{"formula": "Pb₆S₅Se", "sg": "C2/m, #12", "xc": "PBEsol0", "computed band gap [eV]": 1.19}